Calculated properties

When tetragonal Y₂TiIrSi₂ in P4̄m2, No. 115 is calculated with PET-OMat-S (machine-learned potential), the single-crystal elastic constant C44 is 54.50 GPa, the Voigt-Reuss-Hill Poisson ratio ν_VRH is 0.286, the longitudinal acoustic velocity (polycrystalline average) is 5.082 km/s, the transverse acoustic velocity v_T in polycrystalline form is 2.783 km/s and the elastic-constant Debye temperature T_D is 343.9 K.
When trigonal RbGeBiI₆ in P312, No. 149 is calculated with PET-OMat-S+D3(BJ) (machine-learned potential), the single-crystal elastic constant C44 is 4.65 GPa, the Voigt-Reuss-Hill Poisson ratio ν_VRH is 0.388, the longitudinal acoustic velocity (polycrystalline average) is 1.894 km/s, the transverse acoustic velocity v_T in polycrystalline form is 0.811 km/s and the elastic-constant Debye temperature T_D is 76.71 K.
We ran MACE-MPA-0 (machine-learned potential) on rhombohedral Mg₃Ni₂In₂ in R3̄m, No. 166 and found that its single-crystal elastic constant C44 is 24.54 GPa, its Voigt-Reuss-Hill Poisson ratio ν_VRH is 0.299, its longitudinal acoustic velocity (polycrystalline average) is 4.162 km/s, its transverse acoustic velocity v_T in polycrystalline form is 2.230 km/s and its elastic-constant Debye temperature T_D is 282.4 K.
We ran DFT (PBEsol) on cubic IrAgZnGa in F4̄3m, No. 216 and found that its single-crystal elastic constant C44 is 80.65 GPa and its Voigt-Reuss-Hill Poisson ratio ν_VRH is 0.410.
When trigonal Hg₅CdS₃Se₃ in P3m1, No. 156 is calculated with Stillinger-Weber (force field), the single-crystal elastic constant C44 is 20.84 GPa, the Voigt-Reuss-Hill Poisson ratio ν_VRH is 0.327, the longitudinal acoustic velocity (polycrystalline average) is 3.459 km/s, the transverse acoustic velocity v_T in polycrystalline form is 1.756 km/s and the elastic-constant Debye temperature T_D is 196.5 K.
We ran MACE-MPA-0 (machine-learned potential) on tetragonal TiSiO₄ in I4̄m2, No. 119 and found that its single-crystal elastic constant C44 is 101.4 GPa, its Voigt-Reuss-Hill Poisson ratio ν_VRH is 0.314, its longitudinal acoustic velocity (polycrystalline average) is 9.302 km/s, its transverse acoustic velocity v_T in polycrystalline form is 4.842 km/s and its elastic-constant Debye temperature T_D is 740.6 K.
We ran DFT (LDA) on trigonal MgHg₃SSe₃ in P3m1, No. 156 and found that its single-crystal elastic constant C44 is 8.53 GPa, its Voigt-Reuss-Hill Poisson ratio ν_VRH is 0.410, its longitudinal acoustic velocity (polycrystalline average) is 3.441 km/s, its transverse acoustic velocity v_T in polycrystalline form is 1.341 km/s and its elastic-constant Debye temperature T_D is 152.3 K.
We ran SevenNet-0 (machine-learned potential) on hexagonal Mo₃GaC₂ in P6₃/mmc, No. 194 and found that its single-crystal elastic constant C44 is 59.38 GPa, its Voigt-Reuss-Hill Poisson ratio ν_VRH is 0.413, its longitudinal acoustic velocity (polycrystalline average) is 5.938 km/s, its transverse acoustic velocity v_T in polycrystalline form is 2.290 km/s and its elastic-constant Debye temperature T_D is 333.5 K.
When rhombohedral MnPt₇ in R3̄m, No. 166 is calculated with DFT (PBEsol), the single-crystal elastic constant C44 is 78.62 GPa, the largest normal-mode wavenumber at the simulation cell's Brillouin-zone center is 206.6 1/cm, the highest spin magnetic moment among all atomic sites is 3.943 Bohr magnetons, the Voigt-Reuss-Hill Poisson ratio ν_VRH is 0.353, the longitudinal acoustic velocity (polycrystalline average) is 4.378 km/s and the transverse acoustic velocity v_T in polycrystalline form is 2.084 km/s.
We ran PET-OMat-S (machine-learned potential) on tetragonal SrGeS₂ in P4/mmm, No. 123 and found that its single-crystal elastic constant C44 is 20.34 GPa, its Voigt-Reuss-Hill Poisson ratio ν_VRH is 0.254, its longitudinal acoustic velocity (polycrystalline average) is 5.017 km/s, its transverse acoustic velocity v_T in polycrystalline form is 2.881 km/s and its elastic-constant Debye temperature T_D is 328.3 K.
When trigonal Hg₆STe₅ in P3m1, No. 156 is calculated with Stillinger-Weber (force field), the single-crystal elastic constant C44 is 13.80 GPa, the Voigt-Reuss-Hill Poisson ratio ν_VRH is 0.348, the longitudinal acoustic velocity (polycrystalline average) is 2.865 km/s, the transverse acoustic velocity v_T in polycrystalline form is 1.382 km/s and the elastic-constant Debye temperature T_D is 145.6 K.
When cubic TiCoCuAl in F4̄3m, No. 216 is calculated with DFT (PBEsol), the single-crystal elastic constant C44 is 102.1 GPa, the Voigt-Reuss-Hill Poisson ratio ν_VRH is 0.324, the longitudinal acoustic velocity (polycrystalline average) is 6.380 km/s, the transverse acoustic velocity v_T in polycrystalline form is 3.252 km/s and the elastic-constant Debye temperature T_D is 466.7 K.
When rhombohedral BaPbI in R3̄m, No. 166 is calculated with vdW-DF-cx, the single-crystal elastic constant C44 is 10.16 GPa and the Voigt-Reuss-Hill Poisson ratio ν_VRH is 0.312.
We ran DFT (r2SCAN) on cubic ScPdNiGa in F4̄3m, No. 216 and found that its single-crystal elastic constant C44 is 53.96 GPa, its Voigt-Reuss-Hill Poisson ratio ν_VRH is 0.382, its longitudinal acoustic velocity (polycrystalline average) is 4.961 km/s, its transverse acoustic velocity v_T in polycrystalline form is 2.170 km/s and its elastic-constant Debye temperature T_D is 297.2 K.
We ran PET-OMat-S (machine-learned potential) on tetragonal Fe₅PtPdNi₃ in P4mm, No. 99 and found that its single-crystal elastic constant C44 is 119.8 GPa, its Voigt-Reuss-Hill Poisson ratio ν_VRH is 0.230, its longitudinal acoustic velocity (polycrystalline average) is 5.045 km/s, its transverse acoustic velocity v_T in polycrystalline form is 2.988 km/s and its elastic-constant Debye temperature T_D is 427.9 K.
We ran PET-OMat-S (machine-learned potential) on tetragonal Al₇N₂P₅ in I4̄m2, No. 119 and found that its single-crystal elastic constant C44 is 69.49 GPa, its Voigt-Reuss-Hill Poisson ratio ν_VRH is 0.263, its empirically estimated Vickers hardness is 8.520 GPa, its longitudinal acoustic velocity (polycrystalline average) is 8.297 km/s, its transverse acoustic velocity v_T in polycrystalline form is 4.704 km/s and its elastic-constant Debye temperature T_D is 602.2 K.
We ran WC on cubic Y₂PdAg in Fm3̄m, No. 225 and found that its single-crystal elastic constant C44 is 33.61 GPa, its Voigt-Reuss-Hill Poisson ratio ν_VRH is 0.346, its longitudinal acoustic velocity (polycrystalline average) is 4.194 km/s, its transverse acoustic velocity v_T in polycrystalline form is 2.036 km/s and its elastic-constant Debye temperature T_D is 243.8 K.
We ran MACE-MPA-0 (machine-learned potential) on tetragonal SrNbAsO₂ in P4/mmm, No. 123 and found that its single-crystal elastic constant C44 is 26.47 GPa, its Voigt-Reuss-Hill Poisson ratio ν_VRH is 0.316, its longitudinal acoustic velocity (polycrystalline average) is 5.922 km/s, its transverse acoustic velocity v_T in polycrystalline form is 3.074 km/s and its elastic-constant Debye temperature T_D is 393.3 K.
We ran PET-OMAD-S (machine-learned potential) on Nb4W5 in P-3m1 and found that its single-crystal elastic constant C44 is 78.40 GPa, its Voigt-Reuss-Hill Poisson ratio ν_VRH is 0.348, its longitudinal acoustic velocity (polycrystalline average) is 4.733 km/s, its transverse acoustic velocity v_T in polycrystalline form is 2.284 km/s and its elastic-constant Debye temperature T_D is 300.5 K.
When rhombohedral Sn₃Si₄Ge₇ in R3m, No. 160 (R3m chemical order, 29% hetero-pairs) is calculated with PET-OMat-S (machine-learned potential), the single-crystal elastic constant C44 is 32.60 GPa, the Voigt-Reuss-Hill Poisson ratio ν_VRH is 0.237, the empirically estimated Vickers hardness is 5.436 GPa, the longitudinal acoustic velocity (polycrystalline average) is 4.767 km/s, the transverse acoustic velocity v_T in polycrystalline form is 2.799 km/s and the elastic-constant Debye temperature T_D is 315.0 K.
We ran SevenNet-l3i5 (machine-learned potential) on Nb2PtAl3 in P63/mmc and found that its single-crystal elastic constant C44 is 56.23 GPa, its Voigt-Reuss-Hill Poisson ratio ν_VRH is 0.337, its longitudinal acoustic velocity (polycrystalline average) is 5.609 km/s, its transverse acoustic velocity v_T in polycrystalline form is 2.783 km/s and its elastic-constant Debye temperature T_D is 370.3 K.
When trigonal RuCu₃Al₆ in P3m1, No. 156 is calculated with SevenNet-0 (machine-learned potential), the single-crystal elastic constant C44 is 24.37 GPa, the Voigt-Reuss-Hill Poisson ratio ν_VRH is 0.395, the longitudinal acoustic velocity (polycrystalline average) is 5.391 km/s, the transverse acoustic velocity v_T in polycrystalline form is 2.250 km/s and the elastic-constant Debye temperature T_D is 306.2 K.
We ran SevenNet-0 (machine-learned potential) on hexagonal TaWIr₆ in P6̄m2, No. 187 and found that its single-crystal elastic constant C44 is 75.70 GPa, its Voigt-Reuss-Hill Poisson ratio ν_VRH is 0.388, its longitudinal acoustic velocity (polycrystalline average) is 4.581 km/s, its transverse acoustic velocity v_T in polycrystalline form is 1.960 km/s and its elastic-constant Debye temperature T_D is 267.0 K.
We ran PET-OMat-S (machine-learned potential) on tetragonal Pt₃PdCo₄ in P4mm, No. 99 and found that its single-crystal elastic constant C44 is 108.5 GPa, its Voigt-Reuss-Hill Poisson ratio ν_VRH is 0.279, its longitudinal acoustic velocity (polycrystalline average) is 4.515 km/s, its transverse acoustic velocity v_T in polycrystalline form is 2.500 km/s and its elastic-constant Debye temperature T_D is 349.4 K.
When hexagonal HfTiAsB in P6₃mc, No. 186 is calculated with PET-MAD-S 1.6 (machine-learned potential), the single-crystal elastic constant C44 is 138.1 GPa, the Voigt-Reuss-Hill Poisson ratio ν_VRH is 0.212, the longitudinal acoustic velocity (polycrystalline average) is 5.890 km/s, the transverse acoustic velocity v_T in polycrystalline form is 3.560 km/s and the elastic-constant Debye temperature T_D is 469.6 K.
When rhombohedral Hg₃BeSTe₃ in R3m, No. 160 is calculated with DFT (PBEsol), the single-crystal elastic constant C44 is 14.29 GPa, the Voigt-Reuss-Hill Poisson ratio ν_VRH is 0.352, the longitudinal acoustic velocity (polycrystalline average) is 3.068 km/s, the transverse acoustic velocity v_T in polycrystalline form is 1.466 km/s and the elastic-constant Debye temperature T_D is 159.7 K.
When tetragonal YHfCoGe₂ in I4̄m2, No. 119 is calculated with MACE-MPA-0 (machine-learned potential), the single-crystal elastic constant C44 is 50.78 GPa, the Voigt-Reuss-Hill Poisson ratio ν_VRH is 0.298, the longitudinal acoustic velocity (polycrystalline average) is 4.495 km/s, the transverse acoustic velocity v_T in polycrystalline form is 2.413 km/s and the elastic-constant Debye temperature T_D is 302.6 K.
When ScTiNi4Al2 in P-6m2 is calculated with SevenNet-l3i5 (machine-learned potential), the single-crystal elastic constant C44 is 39.80 GPa, the Voigt-Reuss-Hill Poisson ratio ν_VRH is 0.360, the longitudinal acoustic velocity (polycrystalline average) is 6.135 km/s, the transverse acoustic velocity v_T in polycrystalline form is 2.871 km/s and the elastic-constant Debye temperature T_D is 400.0 K.
When tetragonal ScAu₆Bi in P4/mmm, No. 123 is calculated with SevenNet-l3i5 (machine-learned potential) (remark: doubtful: it relaxed to a cell whose proportions differ from the given one's by over 8%), the single-crystal elastic constant C44 is 15.90 GPa, the Voigt-Reuss-Hill Poisson ratio ν_VRH is 0.437, the longitudinal acoustic velocity (polycrystalline average) is 2.741 km/s, the transverse acoustic velocity v_T in polycrystalline form is 0.917 km/s and the elastic-constant Debye temperature T_D is 115.1 K.
We ran SevenNet-0 (machine-learned potential) on tetragonal IrNi₆Cu in P4/mmm, No. 123 and found that its single-crystal elastic constant C44 is 106.8 GPa, its Voigt-Reuss-Hill Poisson ratio ν_VRH is 0.361, its longitudinal acoustic velocity (polycrystalline average) is 5.426 km/s, its transverse acoustic velocity v_T in polycrystalline form is 2.531 km/s and its elastic-constant Debye temperature T_D is 376.9 K.
When hexagonal InCuAl₂O₄ in P6̄m2, No. 187 is calculated with MACE-MPA-0 (machine-learned potential), the single-crystal elastic constant C44 is 43.76 GPa, the Voigt-Reuss-Hill Poisson ratio ν_VRH is 0.275, the longitudinal acoustic velocity (polycrystalline average) is 6.749 km/s, the transverse acoustic velocity v_T in polycrystalline form is 3.759 km/s and the elastic-constant Debye temperature T_D is 553.1 K.
We ran MACE-MPA-0 (machine-learned potential) on hexagonal HfTaAl in P6₃/mmc, No. 194 and found that its single-crystal elastic constant C44 is 56.66 GPa, its Voigt-Reuss-Hill Poisson ratio ν_VRH is 0.317, its longitudinal acoustic velocity (polycrystalline average) is 4.705 km/s, its transverse acoustic velocity v_T in polycrystalline form is 2.437 km/s and its elastic-constant Debye temperature T_D is 309.2 K.